Calculated properties

monoclinic Ga$_2$O$_7$Ti$_2$ [P2$_1$/c], (010) slab, 4.9 Å film
functional: GGA-PBEsol
surface energy: 0.8 J/m2

Ca2NH [R-3m], (11-20) surface, 14.1 Å film
functional: HISS
remark: doubtful: it includes the strain energy of another functional's geometry
surface energy: 1.3 J/m2

scheelite-type O$_4$ScV [I4$_1$/a], (001) slab, 5.3 Å film
functional: r2SCAN+D3(BJ)-ATM
surface energy: 0.8 J/m2

monoclinic BaO$_3$Pd [C2/m], (010) slab, 8.4 Å film
functional: HSE
surface energy: 0.7 J/m2

Y6Al2O [Fm-3m], (111) surface, 16.4 Å film
functional: r²SCAN
surface energy: 1.1 J/m2

monoclinic Ag$_2$Br$_4$Pb [C2/m], (110) slab, 12.7 Å film
functional: GGA-PBEsol
surface energy: 0.1 J/m2

Ti3Rh [Cmcm], (001) surface, 8.8 Å film
functional: vdW-DF3-opt1
remark: doubtful: it includes the strain energy of another functional's geometry
surface energy: 2.2 J/m2

hexagonal AsC$_2$Hf$_4$In [P$\bar{6}$m2], (11$\bar{2}$0) slab, 8.3 Å film
functional: HSE
remark: doubtful: it includes the strain energy of another functional's geometry
surface energy: 2.2 J/m2

tetragonal CaS$_2$Y [P4/mmm], (110) slab, 11.0 Å film
functional: DFT-LDA
remark: doubtful: it includes the strain energy of another functional's geometry
surface energy: 0.7 J/m2

monoclinic Al$_3$Cu$_4$Ir$_3$ [P2/m], (100) slab, 22.5 Å film
functional: PET-OMat-S (machine-learned potential)
surface energy: 1.7 J/m2

rock salt BaPo, (110) slab, 10.0 Å film
functional: GGA-PBEsol
surface energy: 0.5 J/m2

In2CrTeO8 [Cmmm], (010) surface, 6.9 Å film
functional: MACE-MPA-0 (machine-learned potential)
surface energy: 0.4 J/m2

Ba2MoO4 [I4/mmm], (001) surface, 20.2 Å film
functional: r²SCAN
surface energy: 0.5 J/m2

tetragonal Fe$_2$MnNi$_3$ [P4/mmm], (101) slab, 4.8 Å film
functional: HSE
remark: doubtful: it includes the strain energy of another functional's geometry
surface energy: 1.8 J/m2

tetragonal NiPt$_2$ [I4/mmm], (100) slab, 5.4 Å film
functional: r²SCAN
surface energy: 2.0 J/m2

tetragonal La$_5$NS$_4$ [I4/mmm], (100) slab, 8.1 Å film
functional: PET-OMat-S (machine-learned potential)
surface energy: 0.8 J/m2

orthorhombic Ca$_2$O$_4$Pt [Pbam], (100) slab, 8.6 Å film
functional: MACE-MPA-0+D3(BJ) (machine-learned potential)
surface energy: 2.0 J/m2

RbHgF2Br [P21/m], (110) surface, 7.8 Å film
functional: r²SCAN
surface energy: 0.1 J/m2

orthorhombic Ir$_2$NbSb$_2$Y [Pmn2$_1$], (100) slab, 8.9 Å film
functional: DFT-LDA
remark: doubtful: it includes the strain energy of another functional's geometry
surface energy: 1.8 J/m2

orthorhombic Ag$_2$AlBaSe$_4$ [I222], (010) slab, 10.7 Å film
functional: HSE
remark: doubtful: it includes the strain energy of another functional's geometry
surface energy: 0.3 J/m2

KZnP [P63/mmc], (11-20) surface, 8.1 Å film
functional: r²SCAN
surface energy: 0.6 J/m2

monoclinic AuBaBiPtSb [P2$_1$/m], (010) slab, 9.6 Å film
functional: MACE-MPA-0 (machine-learned potential)
surface energy: 0.5 J/m2

tetragonal In$_3$Zn$_2$ [P4/mbm], (100) slab, 10.8 Å film
functional: r2SCAN+SOC
surface energy: 0.5 J/m2

CoSe2 [C2/m], (100) surface, 8.8 Å film
functional: GGA-PBEsol
surface energy: 0.7 J/m2